crystal & space group & method & remark & mixing energy relative to WS$_{3}$ and MoS$_{3}$ in the P4/ncc structure [meV atom⁻¹] \\
\hline
MoS$_{6}$W & P4cc & rev-vdW-DF2 & doubtful: the cell and its end members may not have kept one structure & -0.361 \\